DFT results

When Pb replacing Si (site 2 of 3) in a sheet of Ge2Si3C5 (1 in 12) is calculated with MVS, the density of states within about 0.4 eV of the Fermi energy is 0.102 states/eV per atom. We ran r2SCAN+rVV10 on Al replacing Mo in MoAs2 (C2/m, no. 12) (1 in 12) and found that its density of states within about 0.4 eV of the Fermi energy is 0.373 states/eV per atom. When a neutral Co vacancy in CuCoO3 (R-3, no. 148) (40-atom cell) is calculated with HSE06 hybrid DFT, the density of states within about 0.4 eV of the Fermi energy is 0.003 states/eV per atom, the total spin magnetic moment of the cell is 15 μB and the maximum atom-resolved spin moment is 1.057 μB. When TiPt8 (I4/mmm) is calculated with DFT (PBEsol), the density of states within about 0.4 eV of the Fermi energy is 0.825 states/eV per atom. We ran WC on a neutral Nb-on-Ta antisite (next to 8 Ta) in Nb2Ta5Ti (I4/mmm, no. 139) (32-atom cell) and found that its density of states within about 0.4 eV of the Fermi energy is 1.436 states/eV per atom. We ran WC on a neutral Ti vacancy in TiSi (Cmmm, no. 65) (32-atom cell) and found that its density of states within about 0.4 eV of the Fermi energy is 0.643 states/eV per atom. We ran r2SCAN meta-GGA on Co2CeP2 (I4/mmm, no. 139) and found that its density of states within about 0.4 eV of the Fermi energy is 0.777 states/eV per atom, its spin polarization near E_F is -37.60 % and its maximum atom-resolved spin moment is 0.961 μB. When Zn replacing Pt in alpha-Pt2Si (12.5% Zn) is calculated with r2SCAN meta-GGA, the density of states within about 0.4 eV of the Fermi energy is 0.321 states/eV per atom.